First-principles data

Cu$_2$ZnSiTe$_2$Se$_2$ (space group C2)
functional: r2SCAN
k²_max (thickness-shear mode): 0.1 %
thin-film piezo coefficient e31f (max.): 0.07 C/m2
largest energy harvesting figure of merit e$_{31}$,f²/ε: 0.1 GPa

LiGaRh$_4$O$_8$ (space group F$\bar{4}$3m)
functional: r2SCAN
k²_max (thickness-shear mode): 0.0 %
thin-film piezo coefficient e31f (max.): 0.05 C/m2
largest energy harvesting figure of merit e$_{31}$,f²/ε: 0.03 GPa

Ca$_2$ZrSnO$_6$ (space group R3)
functional: r2SCAN
k²_max (thickness-shear mode): 6.2 %
thin-film piezo coefficient e31f (max.): 1.13 C/m2
largest energy harvesting figure of merit e$_{31}$,f²/ε: 6.2 GPa

BeZnSi$_2$As$_4$ (space group I$\bar{4}$)
functional: r2SCAN
k²_max (thickness-shear mode): 0.3 %
thin-film piezo coefficient e31f (max.): 0.15 C/m2
largest energy harvesting figure of merit e$_{31}$,f²/ε: 0.2 GPa

Ca2InGaO5 (space group Cmc21)
functional: r2SCAN
k²_max (thickness-shear mode): 3.2 %
thin-film piezo coefficient e31f (max.): 0.49 C/m2
largest energy harvesting figure of merit e$_{31}$,f²/ε: 2.3 GPa

CaTi$_2$SnO$_6$ (space group Amm2)
functional: r2SCAN
k²_max (thickness-shear mode): 18.2 %
thin-film piezo coefficient e31f (max.): 0.73 C/m2
largest energy harvesting figure of merit e$_{31}$,f²/ε: 3.3 GPa

Mg$_2$InPN$_4$ (space group Pmn2$_1$)
functional: r2SCAN
k²_max (thickness-shear mode): 7.5 %
thin-film piezo coefficient e31f (max.): 1.02 C/m2
largest energy harvesting figure of merit e$_{31}$,f²/ε: 11.2 GPa

CrZrTaO$_6$ (space group P4$_2$nm)
functional: r2SCAN+U and HSE06
k²_max (thickness-shear mode): 0.5 %
thin-film piezo coefficient e31f (max.): 0.34 C/m2
largest energy harvesting figure of merit e$_{31}$,f²/ε: 0.49 GPa

CuPtPS$_2$ (space group Cmc2$_1$)
functional: r2SCAN
k²_max (thickness-shear mode): 0.5 %
thin-film piezo coefficient e31f (max.): 0.48 C/m2
largest energy harvesting figure of merit e$_{31}$,f²/ε: 1.3 GPa

BaTeS$_3$ (space group Pna2$_1$)
functional: r2SCAN+rVV10 and r2SCAN
k²_max (thickness-shear mode): 3.4 %
thin-film piezo coefficient e31f (max.): 0.22 C/m2
largest energy harvesting figure of merit e$_{31}$,f²/ε: 0.42 GPa

HgCdTe$_2$ (space group Cm)
functional: r2SCAN+rVV10 and r2SCAN
k²_max (thickness-shear mode): 0.5 %
thin-film piezo coefficient e31f (max.): 0.18 C/m2
largest energy harvesting figure of merit e$_{31}$,f²/ε: 0.2 GPa

CaAlSiH (space group P3m1)
functional: r2SCAN
k²_max (thickness-shear mode): 5.8 %
thin-film piezo coefficient e31f (max.): 0.61 C/m2
largest energy harvesting figure of merit e$_{31}$,f²/ε: 2.0 GPa

Ba2Ag2AsP (space group P-6m2)
functional: r2SCAN+rVV10 and r2SCAN
k²_max (thickness-shear mode): 0.0 %
thin-film piezo coefficient e31f (max.): 0.05 C/m2
largest energy harvesting figure of merit e$_{31}$,f²/ε: 0.02 GPa

MgHg2Se2S (space group Cmc21)
functional: r2SCAN+rVV10 and r2SCAN
k²_max (thickness-shear mode): 5.6 %
thin-film piezo coefficient e31f (max.): 0.50 C/m2
largest energy harvesting figure of merit e$_{31}$,f²/ε: 2.0 GPa

CaLaMnCrO$_6$ (space group Pc)
functional: r2SCAN+U and HSE06
k²_max (thickness-shear mode): 0.3 %
thin-film piezo coefficient e31f (max.): 0.37 C/m2
largest energy harvesting figure of merit e$_{31}$,f²/ε: 0.72 GPa

Zn$_3$MnFe$_8$O$_{16}$ (space group P$\bar{4}$m2)
functional: r2SCAN+U and HSE06
k²_max (thickness-shear mode): 0.1 %
thin-film piezo coefficient e31f (max.): 0.10 C/m2
largest energy harvesting figure of merit e$_{31}$,f²/ε: 0.07 GPa